DFT results

bixbyite In2O3 (Ia-3, cubic), Zn–C complex (Zn(In)–C(O)), charge +3, C1 symmetry, local vibrational mode: the highest of 3, mainly a stretch of O-C
functional: RPBE at r2SCAN's lattice
remark: its lab check passed, but had no case like this
mode frequency (harmonic): 1331 cm⁻¹

gaseous RuS2, name: ruthenium disulfide
functional: ωB97X-D3(BJ)
remark: a ground state's spin is unsure
harmonic vibrational frequency of mode 1 of 3 (ascending order): 136 cm⁻¹
harmonic vibrational frequency of mode 2 of 3 (ascending order): 582 cm⁻¹
harmonic vibrational frequency of mode 3 of 3 (ascending order): 587 cm⁻¹

4H-SiC, C–P complex (C(i)–P(Si)), 4H polytype, charge -1, C1 but nearly Cs symmetry, local vibrational mode: the highest of 3, an asymmetric C-C-P stretch
functional: r2SCAN meta-GGA
mode frequency (harmonic): 1407 cm⁻¹
harmonic vibrational wavenumber after ¹²C → ¹³C isotopic substitution of the defect's C: 1370 cm⁻¹
harmonic vibrational frequency with carbon-13 substituted for carbon-12 at a neighboring site 1.45 Å from the defect's carbon atom: 1392 cm⁻¹

(10-10) surface of AlN with one NH2 group bonded to each outermost aluminum and one hydrogen atom to each outermost nitrogen, gain peak (mostly the rock of CH3 bonded to N) in the infrared difference spectrum (after less before, reacting groups only, field normal to the surface, 20 cm-1 line width) of the step N-H* + Hf(NMe2)4 → N-Hf(NMe2)3* + HNMe2, slab model with a cell area of 0.9 nm²
functional: r2SCAN+rVV10
remark: noisy force constants; the product may have lower forms
harmonic normal-mode frequency: 1265 cm⁻¹

GaN(10-10), with one F on each top Ga and one H on each top N, band of the antisymmetric Ga-N stretch of NH bonded to three Ga (mixed with the skeletal bend at NH bonded to three Ga; skeletal bend at Ga bonded to F and three N; 11 modes per cell), slab model with a cell area of 1.0 nm²
functional: DFT (PBEsol)
remark: less sure, as it couples to atoms that were held
ω_harm (intensity-weighted mean): 575 cm⁻¹

alpha-quartz SiO2, Li–C complex (Li(i)–C(Si)), charge 0, C1 symmetry, local vibrational mode: the 3rd highest of 3, in a phonon gap
functional: r2SCAN meta-GGA
remark: its lab check passed, but had no case like this; may lie within the host's longitudinal optical band
mode frequency (harmonic): 891 cm⁻¹
harmonic vibrational wavenumber after ¹²C → ¹³C isotopic substitution of the defect's C: 886 cm⁻¹

clean Ge(001)-2×1, band of the Si-H stretch of SiH3 bonded to Si (the higher in wavenumber of 2 such; one mode per cell) at the reacting site after the step Si2H6(g) → Si2H5* + H* (at neighbouring atoms of two dimers in one row (bare Ge and bare Ge)), 2.6 nm² cell
functional: rev-vdW-DF2
remark: the product may have lower forms
harmonic normal-mode frequency: 2125 cm⁻¹

hydroxylated alpha-Al2O3 (0001) carrying 15.3 × 10¹⁴ bridging OH/cm², band of the O-H stretch of weakly hydrogen-bonded OH bonded to two Al (one mode per cell) at the reacting site after the step O-H* + HfI4 → O-HfI3* + HI, slab model with a cell area of 1.4 nm²
functional: DFT (PBEsol)
remark: such values missed their lab check in r2SCAN+rVV10; the product may have lower forms
harmonic normal-mode frequency: 3610 cm⁻¹

ZnGaInO4 (P2/m, monoclinic), H–Li complex (H(i)–Li(Zn)), Ga and Zn ordered in rows, charge 0, C1 symmetry, local vibrational mode: the 2nd highest of 3, a bend or wag of H across its bond to O
functional: RPBE at r2SCAN's lattice
mode frequency (harmonic): 1238 cm⁻¹

otherwise hydrogen-passivated Si0.25Ge0.75(001)-2×1 surface, band of the symmetric Si-H stretch of SiH3 bonded to Si (2 modes per cell) at the reacting site after the step Si2H6(g) → SiH3* + SiH3* (at the two atoms of one dimer (bare Si and bare Si)), slab model with a cell area of 2.5 nm²
functional: rev-vdW-DF2
remark: the product may have lower forms
ω_harm (intensity-weighted mean): 2124 cm⁻¹

diamond cubic Si (Fd-3m), C on Si's site next to Zn on Si's site, charge 0, C3v symmetry, local vibrational mode: the highest of 2, 2-fold degenerate
functional: r2SCAN meta-GGA
remark: a nearby empty level may soften the modes too much; another spin is lower in r2SCAN
mode frequency (harmonic): 649 cm⁻¹
ω_harm (64-site cell, 1 k-point): 652 cm⁻¹
harmonic vibrational wavenumber after ¹²C → ¹³C isotopic substitution of the defect's C: 629 cm⁻¹

hydroxylated monoclinic HfO2(-111), with 2.3 terminal OH and 2.3 bridging OH per nm², band of the antisymmetric Hf-O stretch of O bonded to three Hf (mixed with the skeletal bend at Hf bonded to Br and six O; one mode per cell) at the reacting site after the step O-H* + HfBr4 → O-HfBr3* + HBr, 1.3 nm² cell
functional: DFT (PBEsol)
remark: such values missed their lab check in r2SCAN+rVV10; the product may have lower forms
harmonic normal-mode frequency: 651 cm⁻¹

β-Si3N4(0001) with 6.0 NH2 and 6.0 NH per nm², band of the C-H stretch of CH2 bonded to C and N (the higher in wavenumber of 2 such; 2 modes per cell) at the reacting site after the step N-H* + Hf(NEtMe)4 → N-Hf(NEtMe)3* + HNEtMe, 1.5 nm² cell
functional: r2SCAN+rVV10
remark: such values missed their lab check in r2SCAN+rVV10; the product may have lower forms
ω_harm (intensity-weighted mean): 3042 cm⁻¹
band position with Morse anharmonic correction: 2908 cm⁻¹
ω_harm (D in place of H): 2241 cm⁻¹

gaseous ZrOF⁺, singlet, cation of: fluorooxozirconium
functional: ωB97X-D3(BJ)
harmonic vibrational frequency of mode 1 of 3 (ascending order): 251 cm⁻¹
harmonic vibrational frequency of mode 2 of 3 (ascending order): 729 cm⁻¹
harmonic vibrational frequency of mode 3 of 3 (ascending order): 1082 cm⁻¹

gaseous In(NH2)⁺, doublet, cation of: amidoindium
functional: ωB97X-D3(BJ)
harmonic vibrational frequency of mode 1 of 6 (ascending order): 212 cm⁻¹
harmonic vibrational frequency of mode 2 of 6 (ascending order): 391 cm⁻¹
harmonic vibrational frequency of mode 3 of 6 (ascending order): 440 cm⁻¹
harmonic vibrational frequency of mode 4 of 6 (ascending order): 1543 cm⁻¹
harmonic vibrational frequency of mode 5 of 6 (ascending order): 3427 cm⁻¹
harmonic vibrational frequency of mode 6 of 6 (ascending order): 3517 cm⁻¹

monoclinic Ga2O3, C atom occupying an O lattice site (C(O)), charge 0, at a 3-fold site of O, Cs symmetry, local vibrational mode: the only one
functional: HSE06 at r2SCAN's lattice
remark: its lab check passed, but had no case like this; may lie within the host's longitudinal optical band
mode frequency (harmonic): 829 cm⁻¹

gaseous InH2I⁺, doublet, cation of: dihydridoiodoindium
functional: ωB97X-D3(BJ)
harmonic vibrational frequency of mode 1 of 6 (ascending order): 129 cm⁻¹
harmonic vibrational frequency of mode 2 of 6 (ascending order): 281 cm⁻¹
harmonic vibrational frequency of mode 3 of 6 (ascending order): 593 cm⁻¹
harmonic vibrational frequency of mode 4 of 6 (ascending order): 609 cm⁻¹
harmonic vibrational frequency of mode 5 of 6 (ascending order): 2000 cm⁻¹
harmonic vibrational frequency of mode 6 of 6 (ascending order): 2045 cm⁻¹

baddeleyite (ZrO2), C in an interstitial position (C(i)), charge +4, C1 symmetry, local vibrational mode: the 4th highest of 4
functional: r2SCAN meta-GGA
remark: its lab check passed, but had no case like this; the structure may be metastable in r2SCAN; may lie within the host's longitudinal optical band
mode frequency (harmonic): 847 cm⁻¹
harmonic vibrational wavenumber after ¹²C → ¹³C isotopic substitution of the defect's C: 825 cm⁻¹

gaseous TiOCl⁻, triplet, anion of: chlorooxotitanium
functional: ωB97X-D3(BJ)
harmonic vibrational frequency of mode 1 of 3 (ascending order): 143 cm⁻¹
harmonic vibrational frequency of mode 2 of 3 (ascending order): 332 cm⁻¹
harmonic vibrational frequency of mode 3 of 3 (ascending order): 975 cm⁻¹

2H-MoS2 (P63/mmc), C on S's site next to a vacancy of S, 2H polytype, at the measured lattice, charge -2, C3v symmetry, local vibrational mode: the highest of 2, 2-fold degenerate
functional: DFT (PBEsol)
mode frequency (harmonic): 702 cm⁻¹

clean Cu(111), band of the bend of CH bonded to two C (mixed with the bend of CH bonded to two C and Cu; bend of NH bonded to C and two Cu; the 2nd highest in wavenumber of 8 such; one mode per cell) at the reacting site after the step aniline → NHPh* + H* (aniline dissociates at a bond to H), slab model with a cell area of 0.9 nm²
functional: r2SCAN+rVV10
remark: such values missed their lab check in r2SCAN+rVV10; the product may have lower forms
harmonic normal-mode frequency: 1326 cm⁻¹
ω_harm (D in place of H): 1048 cm⁻¹